monoclinic BGSe [Pc] by r2SCAN+rVV10 => elastic modulus c11 75.0 GPa, elastic modulus c12 23.7 GPa, elastic modulus c13 19.2 GPa, elastic modulus c22 68.1 GPa, elastic modulus c23 18.3 GPa, elastic modulus c33 57.7 GPa
HfZr4Ru [C2/m] by r2SCAN meta-GGA => elastic modulus c11 222 GPa, elastic modulus c12 80.8 GPa, elastic modulus c13 57.7 GPa, elastic modulus c22 189 GPa, elastic modulus c23 84.3 GPa, elastic modulus c33 185 GPa
monoclinic sodium iron double tungstate [P2/c] by r2SCAN+U => elastic modulus c46 -10.8 GPa
monoclinic Y₂Sc [Cm] by r2SCAN meta-GGA => elastic modulus c44 27.3 GPa, elastic modulus c55 31.7 GPa, elastic modulus c66 28.3 GPa, elastic modulus c15 -3.1 GPa, elastic modulus c25 6.0 GPa, elastic modulus c35 2.4 GPa
hexagonal Sr₃Ru(CN)₃ [P6₃/m] by r2SCAN meta-GGA => elastic modulus c11 92.8 GPa, elastic modulus c12 74.8 GPa, elastic modulus c13 24.5 GPa, elastic modulus c33 126 GPa, elastic modulus c44 13.3 GPa
triclinic C₁₆H₁₆CdN₆O₈ [P1̄] by r2SCAN+rVV10 => elastic modulus c45 0.2 GPa, elastic modulus c46 3.4 GPa, elastic modulus c56 1.8 GPa
monoclinic CdZnS₂ [Cm] by r2SCAN meta-GGA => elastic modulus c46 8.1 GPa
tetragonal LaCuON [P4/nmm] by r2SCAN meta-GGA (remark: elastically unstable) => elastic modulus c11 126 GPa, elastic modulus c12 68.1 GPa, elastic modulus c13 90.5 GPa, elastic modulus c33 150 GPa, elastic modulus c44 -14.8 GPa, elastic modulus c66 50.9 GPa
In2SiO5 [Pnnm] by r2SCAN meta-GGA => elastic modulus c11 123 GPa, elastic modulus c12 79.8 GPa, elastic modulus c13 87.1 GPa, elastic modulus c22 213 GPa, elastic modulus c23 94.4 GPa, elastic modulus c33 222 GPa
hexagonal Ca₂La₃Bi₃ [P6₃/mcm] by r2SCAN+rVV10 => elastic modulus c11 94.8 GPa, elastic modulus c12 42.2 GPa, elastic modulus c13 17.8 GPa, elastic modulus c33 84.5 GPa, elastic modulus c44 20.7 GPa
triclinic Mg₃Cr₄(PO₄)₆ [P1̄] by r2SCAN+U => elastic modulus c11 341 GPa, elastic modulus c12 70.5 GPa, elastic modulus c13 70.0 GPa, elastic modulus c22 225 GPa, elastic modulus c23 102 GPa, elastic modulus c33 205 GPa
Sc5CO5 [C2/m] by r2SCAN meta-GGA => elastic modulus c44 101 GPa, elastic modulus c55 112 GPa, elastic modulus c66 116 GPa, elastic modulus c15 -5.0 GPa, elastic modulus c25 14.1 GPa, elastic modulus c35 10.3 GPa
Ca2LaSi6 [P6/mmm] by r2SCAN meta-GGA (remark: elastically unstable) => elastic modulus c11 76.0 GPa, elastic modulus c12 102 GPa, elastic modulus c13 41.4 GPa, elastic modulus c33 95.7 GPa, elastic modulus c44 49.5 GPa
rhombohedral TiTa₃Cr₈ [R3m] by r2SCAN meta-GGA => elastic modulus c11 373 GPa, elastic modulus c12 190 GPa, elastic modulus c13 182 GPa, elastic modulus c33 380 GPa, elastic modulus c44 84.8 GPa, elastic modulus c14 -11.1 GPa
trigonal Ca₂LaS₃ [P3̄m1] by r2SCAN meta-GGA => elastic modulus c11 120 GPa, elastic modulus c12 34.8 GPa, elastic modulus c13 46.7 GPa, elastic modulus c33 112 GPa, elastic modulus c44 55.1 GPa, elastic modulus c14 16.1 GPa
orthorhombic AgCu₂F₅ [Cmcm] by r2SCAN meta-GGA => elastic modulus c11 240 GPa, elastic modulus c12 50.4 GPa, elastic modulus c13 92.3 GPa, elastic modulus c22 41.1 GPa, elastic modulus c23 31.6 GPa, elastic modulus c33 111 GPa
PtAu2Sn4 [C2/m] by r2SCAN meta-GGA => elastic modulus c44 34.8 GPa, elastic modulus c55 41.1 GPa, elastic modulus c66 34.6 GPa, elastic modulus c15 -14.2 GPa, elastic modulus c25 1.9 GPa, elastic modulus c35 7.9 GPa
orthorhombic VCr₂C [Cmcm] by r2SCAN meta-GGA => elastic modulus c11 519 GPa, elastic modulus c12 202 GPa, elastic modulus c13 202 GPa, elastic modulus c22 436 GPa, elastic modulus c23 230 GPa, elastic modulus c33 496 GPa
monoclinic ZrSnSe₃ [C2/m] by r2SCAN+rVV10 => elastic modulus c44 20.3 GPa, elastic modulus c55 8.6 GPa, elastic modulus c66 13.3 GPa, elastic modulus c15 5.0 GPa, elastic modulus c25 -4.6 GPa, elastic modulus c35 -0.4 GPa
monoclinic Ca₈Au₂Bi [C2/m] by r2SCAN meta-GGA (remark: elastically unstable) => elastic modulus c44 13.1 GPa, elastic modulus c55 16.6 GPa, elastic modulus c66 -1.0 GPa, elastic modulus c15 -4.4 GPa, elastic modulus c25 1.0 GPa, elastic modulus c35 1.2 GPa
TaW2Mo5 [I4/mmm] by r2SCAN meta-GGA => elastic modulus c11 495 GPa, elastic modulus c12 168 GPa, elastic modulus c13 168 GPa, elastic modulus c33 494 GPa, elastic modulus c44 111 GPa, elastic modulus c66 111 GPa
monoclinic Mn₂RhIr₆ [C2/m] by r2SCAN meta-GGA => elastic modulus c46 -7.9 GPa
monoclinic LiFeSiO₄ [Pc] by r2SCAN+U => elastic modulus c44 16.7 GPa, elastic modulus c55 32.5 GPa, elastic modulus c66 18.3 GPa, elastic modulus c15 -0.8 GPa, elastic modulus c25 -1.8 GPa, elastic modulus c35 5.8 GPa
orthorhombic SrPdIn₂ [Cmcm] by r2SCAN meta-GGA => elastic modulus c11 104 GPa, elastic modulus c12 39.6 GPa, elastic modulus c13 56.0 GPa, elastic modulus c22 58.7 GPa, elastic modulus c23 28.4 GPa, elastic modulus c33 89.7 GPa
tetragonal La₂Co₃RuP₄ [P4̄m2] by r2SCAN meta-GGA => elastic modulus c11 281 GPa, elastic modulus c12 100 GPa, elastic modulus c13 104 GPa, elastic modulus c33 227 GPa, elastic modulus c44 111 GPa, elastic modulus c66 83.1 GPa
triclinic C₁₄H₄S₁₂ [P1̄] by r2SCAN+rVV10 => elastic modulus c11 36.5 GPa, elastic modulus c12 6.8 GPa, elastic modulus c13 15.6 GPa, elastic modulus c22 25.4 GPa, elastic modulus c23 6.9 GPa, elastic modulus c33 26.1 GPa
monoclinic C₆H₁₅NO₄ [C2] by r2SCAN+rVV10 (remark: elastically unstable) => elastic modulus c44 0.2 GPa, elastic modulus c55 7.9 GPa, elastic modulus c66 8.1 GPa, elastic modulus c15 -0.8 GPa, elastic modulus c25 -3.9 GPa, elastic modulus c35 5.7 GPa
orthorhombic rubidium manganate [Pnma] by r2SCAN+U => elastic modulus c11 54.6 GPa, elastic modulus c12 19.7 GPa, elastic modulus c13 18.3 GPa, elastic modulus c22 46.7 GPa, elastic modulus c23 16.7 GPa, elastic modulus c33 46.9 GPa
monoclinic SrS₄O₁₃ [C2/c] by r2SCAN meta-GGA => elastic modulus c46 4.6 GPa
orthorhombic V₆Fe₅Co [Immm] by r2SCAN meta-GGA => elastic modulus c44 103 GPa, elastic modulus c55 68.3 GPa, elastic modulus c66 103 GPa
MnPd4In [C2/m] by r2SCAN meta-GGA => elastic modulus c46 -4.6 GPa
tetragonal zirconium dihydride by r2SCAN meta-GGA => elastic modulus c11 231 GPa, elastic modulus c12 96.0 GPa, elastic modulus c13 110 GPa, elastic modulus c33 163 GPa, elastic modulus c44 32.0 GPa, elastic modulus c66 6.3 GPa